formula	space group	case	theory	remark	result
ordered Ba0.5Sr1.5Ge	Pmc21, No. 26	p-type conduction	r2SCAN with spin–orbit coupling	The undoped crystal's own electrons and holes change the coefficient by 10 μV/K or more up to 10¹⁸ per cm³ at 600 K and up to 10¹⁹ at 900 K, and the second set's often at heavier doping and lower temperature too. Those values, of which some even have their sign reversed, hang on the gap, and on giving electrons and holes the same relaxation time. r2SCAN usually makes a gap too narrow. HSE06 gives these bands a gap of 0.54 eV	highest power factor over relaxation time (900 K) 18 ×10¹⁰ W/(m K² s)
Sr2Ba2P2O	I4/mmm, No. 139	p-type conduction	HSE06 with spin–orbit coupling	-	highest power factor over relaxation time (300 K) 6.5 ×10¹⁰ W/(m K² s)
GeAs4Te7	P-3m1, No. 164	p-type conduction	r2SCAN with spin–orbit coupling	The undoped crystal's own electrons and holes change the coefficient by 10 μV/K or more up to 10¹⁸ per cm³ at 300 K, up to 10¹⁹ at 600 K and up to 10²⁰ at 900 K, and the second set's often at heavier doping and lower temperature too. Those values, of which some even have their sign reversed, hang on the gap, and on giving electrons and holes the same relaxation time. r2SCAN usually makes a gap too narrow	highest power factor over relaxation time (300 K) 16 ×10¹⁰ W/(m K² s); highest power factor over relaxation time (600 K) 29 ×10¹⁰ W/(m K² s); highest power factor over relaxation time (900 K) 33 ×10¹⁰ W/(m K² s)
Nb4Sr5O15	P-3c1, No. 165	n-type carriers	HSE06 with spin–orbit coupling	-	highest power factor over relaxation time (300 K) 21 ×10¹⁰ W/(m K² s); highest power factor over relaxation time (600 K) 40 ×10¹⁰ W/(m K² s); highest power factor over relaxation time (900 K) 52 ×10¹⁰ W/(m K² s)
half-Heusler RuVSb	-	n-type carriers	HSE06 with spin–orbit coupling	-	highest power factor over relaxation time (300 K) 27 ×10¹⁰ W/(m K² s); highest power factor over relaxation time (600 K) 75 ×10¹⁰ W/(m K² s); highest power factor over relaxation time (900 K) 110 ×10¹⁰ W/(m K² s)
ordered Hg0.2Cd0.8S	R3m, No. 160	p-type conduction	r2SCAN with spin–orbit coupling	The undoped crystal's own electrons and holes change the coefficient by 10 μV/K or more up to 10¹⁸ per cm³ at 900 K, and the second set's often at heavier doping and lower temperature too. Those values hang on the gap, and on giving electrons and holes the same relaxation time. r2SCAN usually makes a gap too narrow. HSE06 gives these bands a gap of 1.54 eV	highest power factor over relaxation time (900 K) 27 ×10¹⁰ W/(m K² s)
ScYO3	P63cm, No. 185	p-type conduction	HSE06 with spin–orbit coupling	-	highest power factor over relaxation time (600 K) 24 ×10¹⁰ W/(m K² s); highest power factor over relaxation time (900 K) 26 ×10¹⁰ W/(m K² s)
Bi2Se3O9	P21/c, No. 14	p-type conduction	r2SCAN with spin–orbit coupling	The holes are so heavy that they may hop rather than move in bands, which the calculation assumes	highest power factor over relaxation time (300 K) 3.4 ×10¹⁰ W/(m K² s); highest power factor over relaxation time (600 K) 4.0 ×10¹⁰ W/(m K² s); highest power factor over relaxation time (900 K) 4.9 ×10¹⁰ W/(m K² s)